DFT results

optB88-vdW//PBE0-D3(BJ) predicts that the gas-phase reaction CH3CH(CH3)NCHCH3 → CH3CHCH2 + CH3CHNH (remark: the same calculation in ωB97M-V missed its lab check on main-group barriers) has an activation enthalpy at 298 K (one step) of 238.8 kJ/mol.
HSE06 on r2SCAN+rVV10 geometries gives TiO2:In,Cl (α-PbO2 structure, 1 In_Ti and 1 Cl_O per cell of 8 f.u.) (lowest arrangement found, stress-free) (remark: the same calculation in r2SCAN+rVV10 missed its lab check; these methods wrongly put other TiO2 phases below rutile; the α-PbO2-type cell's phonons weren't tested) an energy relative to the rutile phase of 52.5 meV per formula unit.
r2SCAN+rVV10 gives the reaction B-O + NH3 → B-NH2 + H-O of one molecule with one B-O bond in B- and P-doped silica glass with B:P:Si = 3:2:14 (simulated as Si28B6P4O75) (lowest found in a search over such bonds) (remark: barely checked against measurements; the glass is a bond-switching model; probably about 0.2 eV too low, to judge by coupled cluster on molecules) a transition-state energy (relative to the free gas and the empty glass) of 0.05 eV.
harmonic transition-state theory on optB88-vdW//rev-vdW-DF2 gives SiH2N(CH3)2* → N(CH3)2* + SiH2* on Co/Si-terminated CoSi(100) (remark: the same calculation in rev-vdW-DF2 missed its lab check on barriers; further bonds break past the saddle) a log10 of the forward rate constant in s⁻¹ (200 °C) of 1.3, a log10 of the forward rate constant in s⁻¹ (300 °C) of 3.7, a log10 of the forward rate constant in s⁻¹ (400 °C) of 5.3 and a log10 of the backward rate constant in s⁻¹ (300 °C, per site at unit coverages) of 5.3.
DFT-PBEsol gives the diamond-cubic Si Σ3 (55-1)/(117)[1-10] ATGB (remark: not checked against measurements; may depend on the cell's size) a grain boundary energy of 0.427 J/m².
harmonic transition-state theory on RPBE//rev-vdW-DF2 gives the reaction BHCl2* → BCl2* + H* on Mo(321) (remark: a reactant or product has no intact minimum) a log10 of the forward rate constant in s⁻¹ (200 °C) of 10.4, a log10 of the forward rate constant in s⁻¹ (300 °C) of 11.0, a log10 of the forward rate constant in s⁻¹ (400 °C) of 11.4 and a log10 of the reaction probability per collision from the gas (300 °C) of 0.0.
hybrid DFT (HSE06) gives a La dopant on a Cd site in hexagonal cadmium(II) sulfide (with the pure elements as reservoirs) (remark: a hybrid suits this metal reservoir poorly; not checked against measurements) a formation energy with Fermi level in mid gap of -3.28 eV, a most stable charge with Fermi level in mid gap of 1 e and a formation energy with Fermi level at valence band top (charge +1) of -4.40 eV.
r2SCAN + a Boltzmann size-effect model predicts that φ-AgIn2 [I4/mcm] ((111) top surface, current in that plane and perpendicular to [10-1], single crystal with fully diffuse surfaces) (remark: not checked against measurements; its bulk resistivity comes from a calculation that missed its lab check) has a square-wire resistivity at 295 K (5 nm wide) of 31.3 μΩ cm, a square-wire resistivity at 295 K (10 nm wide) of 21.9 μΩ cm and a square-wire resistivity at 295 K (20 nm wide) of 17.2 μΩ cm.
PBE0-D3(BJ) gives gaseous [La(SH)3]2 a dipole moment of 0.80 D, a HOMO energy of -7.24 eV, a calculated HOMO-LUMO gap of 4.84 eV, a zero-point energy of 140.5 kJ/mol, a standard entropy at 298 K of 597 J/(mol K) and a harmonic wavenumber of the strongest infrared band of 282 cm-1.
transition-state theory on rev-vdW-DF2//r2SCAN+rVV10 predicts that MoCl5 adsorbed on a full inhibitor layer of dichlorodimethylsilane (bound by SiMe2Cl2 + H* → SiC2H6Cl* + HCl; 3.6 per nm²) on amorphous Al2O3 with 7.2 OH per 100 Å² of surface (1.11 nm² cell, gas at 10 Pa) (remark: not checked against measurements; one patch of a glass that a learned potential made; the slab has a lower form; with estimated vibrations) has a log10 of the equilibrium fractional coverage by the intact molecule, ignoring reactions (400 °C) of -10.1.
RPBE on rescaled rev-vdW-DF2 geometries gives Ga_Ru in Ru(0001) (site depth 4.2 Å) (remark: the same calculation in rev-vdW-DF2 missed its lab check on pure metals) a substitution energy (Ga taken from gaseous GaH3 minus 3/2 H2, Ru returned to solid Ru) of -1.18 eV.
r2SCAN-D4//PBE0-D3(BJ) gives the gas-phase reaction SiH3F → SiH3 + F a bond dissociation enthalpy at 298 K of 608.0 kJ/mol.
LAK on r2SCAN geometries predicts that a Zn atom (bonded to 3 O at 1.81 to 1.92 Å) in amorphous Ga-Zn mixed oxide with a molar Ga-to-Zn ratio of 1:2 (defect-free, quenched sample 1) (remark: such values missed their lab check; a learned potential made the glass) has a quadrupole coupling C_Q of ⁶⁷Zn of 55.0 MHz.
HSE06-D3(BJ)//r2SCAN+rVV10 predicts that the reaction Sn* + F* + Sn(acac)2(g) → Sn(acac)* + SnF(acac)(g) at a top Sn atom (originally bonded to 5 O and 1 F) on fluorinated rutile SnO2(110) (9.3 F/nm²) (1.29 nm² cell) (remark: not checked against measurements; sensitive to the slab's thickness) has a reaction energy of the ligand's uptake of -0.18 eV.
r2SCAN+rVV10 gives the P21/c monoclinic phase of ZrO2 with Ce dopants occupying 12.5% of cation sites (clamped to the polar phase's (001) plane at +2% biaxial strain, in its own lowest orientation, one quasi-random Zr28Ce4O64 cell) a mean Born effective charge of Ce of 5.50 e, a mean Born effective charge of Zr of 5.35 e and a mean Born effective charge of O of -2.69 e.
r2SCAN+rVV10 predicts that the band of the antisymmetric Mo-Cl stretch of Cl bonded to Mo (the lower in wavenumber of 2 such; one mode per cell) at the reacting site before the step O-MoCl4* + H2O + H2O → O-MoCl3(OH)* + HCl + H2O (earlier: MoCl5 binds at O-H and loses Cl as HCl) on low-cristobalite SiO2(101) (single-silanol coverage: 4.9 nm⁻²) (1.6 nm² cell) (remark: not checked against measurements; less sure, as it couples to atoms that were held) has an infrared intensity (per cell, field normal to the surface) of 6.4 km/mol.
hybrid DFT (HSE06) gives a defect pair of the Si vacancy and a B dopant on a Ge site in zinc-blende GeSi [F-43m] (an ordered alloy, net spin 2 μB at charge -1 and 1 μB at charge -2) (remark: the spin is unsure; the pair isn't bound at some charges) a mass-weighted displacement ΔQ between the charge states (-1/-2) of 2.74 amu^½ Å and a largest displacement of an atom between the charge states (-1/-2) of 0.15 Å.
DFT (r2SCAN) predicts that an In atom (with a share of the trapped electrons; neighbours O at 2.14, 2.26, 2.36 and 2.56 Å; nearest metal Ga at 2.58 Å; 4.13 Å from the defect) at interstitial H (charge -1; as a hydroxyl; nearest metals Ga at 2.6 Å, Ga at 2.6 Å, Ga at 2.7 Å, Ga at 2.8 Å and Ga at 2.8 Å) in amorphous In-Ga mixed oxide with a molar In-to-Ga ratio of 1:5 (remark: not checked against measurements; a learned potential made the glass; metals trap two of the electrons, and in HSE06 such forms are almost never as stable as charge +1; includes a lasting rearrangement of the glass; without the cell's charged background, about 0.2 eV higher per unit of positive charge; with the core hole its sign may differ) has an initial-state In 1s binding-energy shift (relative to its element's mean in the defect-free film) of 0.34 eV and an initial-state In 1s binding-energy shift (relative to the same atom without the defect) of 0.02 eV.
HSE06-D3(BJ)//r2SCAN+rVV10 gives the reaction Al(NMe2)* + F* + HNMe2(g) → Al(NMe2)2* + HF(g) at a top Al atom (originally bonded to 4 F and 2 O) on non-crystalline AlOF (in a rebuilt form of the surface, 1.39 nm² cell) (remark: not checked against measurements; one site of one small amorphous model) a reaction energy of the ligand's uptake of 0.83 eV.
scalar-relativistic PBE0 predicts that an isolated pair of neutral Mn and Rh atoms (lowest electronic state found, relative to the separate atoms) (remark: not checked against measurements) has an interaction energy (1.2 Å apart) of 37.81 eV, an interaction energy (1.3 Å apart) of 22.27 eV, an interaction energy (1.4 Å apart) of 13.21 eV, an interaction energy (1.5 Å apart) of 7.414 eV, an interaction energy (1.6 Å apart) of 3.637 eV and an interaction energy (1.8 Å apart) of 0.104 eV.
r2SCAN-D4//ωB97X-D3(BJ) gives the gas-phase ion-pair formation e⁻ + GaBr3(py) → GaBr2(py)⁺ + Br⁻ + e⁻ (py: pyridine) (remark: not checked against measurements) a thermochemical threshold energy at 0 K of 6.52 eV.
hybrid DFT (HSE06) gives a defect pair of the Ga vacancy and a Ge dopant on a Ga site in β-gallia [C2/m] (charge -1, spin 1/2, on the Ga site with 4 O at a mean 1.84 Å and the Ga site with 4 O at a mean 1.84 Å, about Cs symmetry, nucleus: Ga with 4 O at 1.84 Å, 4.23 Å from the atom with the most spin) (remark: this charge is never the stable one) a quadrupole coupling eQVzz/h of ⁶⁹Ga of 18.0 MHz, a field-gradient asymmetry η of 0.82, a net spin on the atom (in its Voronoi cell) of 0.004 electrons, a net s spin on the atom (in its PAW sphere) of 0.001 electrons, a net p spin on the atom (in its PAW sphere) of 0.004 electrons and a net d spin on the atom (in its PAW sphere) of 0.002 electrons.
RPBE//r2SCAN+rVV10 predicts that the etch step *Al + *F → AlF(g) (the Al is an adatom, and takes F from the terrace) on NiAl(110) with 1.1 F per nm² on its terrace (0.92 nm² cell) (remark: not checked against measurements; another form of the site takes a further ligand with no barrier) has a reaction energy (to the separated products) of 0.43 eV and a reaction energy (to the adsorbed products, before desorption) of -1.45 eV.
r2SCAN+rVV10//rev-vdW-DF2 predicts that the reaction Pt(PF3)4(g) + 2 SiH3Cl(g) → PtSi(s) + 4 PF3(g) + SiCl2(g) + 3 H2(g) (remark: this method missed its lab check, putting depositions too far uphill) has an electronic reaction energy of 2.63 eV, a reaction free energy with each gas at 1 bar (200 °C) of -1.14 eV, a reaction free energy with each gas at 1 bar (300 °C) of -1.84 eV and a reaction free energy with each gas at 1 bar (400 °C) of -2.53 eV.
DFT (r2SCAN) gives a struck N lattice atom in AlN (aluminium nitride) [P63mc] (wurtzite structure, bonded to 4 Al, 192-atom cell at 0 K, kicked about 3° off the line of one of its bonds, towards that neighbour, 3° from pointing at a bonded neighbour, 71° from the c axis, on a line that passes 0.1 Å from the Al atom 1.9 Å ahead, one trajectory after a recoil of 39.1 eV) (remark: not checked against measurements) an energy stored in the relaxed damage of 11.66 eV.
HSE06 ΔSCF on r2SCAN+rVV10 geometries gives a surface O atom (bonded to 2 Hf, and to Hf of the adsorbate; 0.7 Å below the adsorbate-free surface's top heavy atom) beside the adsorbed product of the step O-Hf(NEtMe)3* + H2O → O-Hf(NEtMe)2(OH)* + HNEtMe (earlier: Hf(NEtMe)4 binds at O-H and loses NEtMe as HNEtMe) on hydroxylated (001) surface of monoclinic HfO2 with 7.6 bridging OH groups per nm² (coverage 0.95 per nm²) (remark: its lab check passed, but had no case like this; the product may have lower forms) a core-level O 1s binding energy (from the vacuum level of the adsorbate-free surface, calibrated to one measured line) of 534.79 eV and a core-level O 1s binding-energy shift (relative to the substrate's own line) of -0.52 eV.
ωB97X-D3(BJ) gives gaseous NiBr(NH2)⁻ (doublet, anion of: amidobromonickel) a zero-point energy of 0.651 eV, a lowest harmonic wavenumber of 92 cm-1 and a highest harmonic wavenumber of 3642 cm-1.
DFT (r2SCAN) predicts that an O atom (bonded to 2 In and 1 Ga; 3.57 Å from the defect) at interstitial H (charge -1; as a hydroxyl; nearest metals Ga at 2.5 Å, In at 2.6 Å, Ga at 2.8 Å, In at 3.2 Å and In at 3.3 Å) in amorphous In-Ga mixed oxide with a molar In-to-Ga ratio of 1:1 (remark: not checked against measurements; a learned potential made the glass; metals trap two of the electrons, and in HSE06 such forms are almost never as stable as charge +1; without the cell's charged background, about 0.2 eV higher per unit of positive charge; with the core hole its sign may differ) has an initial-state O 1s binding-energy shift (relative to its element's mean in the defect-free film) of -0.44 eV and an initial-state O 1s binding-energy shift (relative to the same atom without the defect) of 0.01 eV.
r2SCAN+rVV10 predicts that boron-doped zinc blende Al0.67Sc0.33N, 4.17 at.% on the cation sublattice (stress-free, one quasi-random Al30Sc16B2N48 cell) has a mean Bader charge of Al of 2.48 e, a mean Bader charge of Sc of 1.86 e, a mean Bader charge of B of 2.15 e and a mean Bader charge of N of -2.26 e.
HSE06 on r2SCAN geometries gives an H atom (neighbours Ga at 1.59 Å (which has 3 O), Zn at 1.84 Å (4 O); nearest O at 2.49 and 2.59 Å) at an O vacancy holding one H (charge -1; as H on metal; the missing O was bonded to 2 Ga and 2 Zn; nearest metals Zn at 1.3 Å, Zn at 1.6 Å, Ga at 2.3 Å, In at 2.8 Å and Ga at 3.2 Å) in a-InGaZnO4 obtained at a quenching rate of 3 K ps⁻¹ (remark: such values missed their lab check, which had only other elements; a learned potential made the glass; it may ionize in a larger cell; metals trap two of the electrons, and in HSE06 such forms are almost never as stable as charge +1) a quadrupole coupling C_Q of ²H of 0.088 MHz and a field-gradient asymmetry η of 0.05.
rev-vdW-DF2 gives AlHCl on Rh(111) (remark: a bond is so stretched that an adsorbate may be little more than its pieces; some starts fell apart, so it may be short-lived) a net Bader charge on the adsorbate of 1.03 e, a work function change on adsorption (one adsorbate per 1.01 nm²) of 0.28 eV and a highest harmonic wavenumber of the adsorbate of 1865 cm-1.
DFT (r2SCAN) gives SiGe:C (F-43m, N_C = 3.7×10²⁰ cm⁻³, 1.56% of Ge sites) (ordered alloy, periodic array of neutral dopants, at the undoped r2SCAN lattice, site symmetry -43m) (remark: not checked against measurements) a mean nearest-neighbor distance of C of 2.034 Å, a displacement of C from the lattice site of 0.00 Å and a mean nearest-neighbor distance of the replaced atom in the undoped host of 2.402 Å.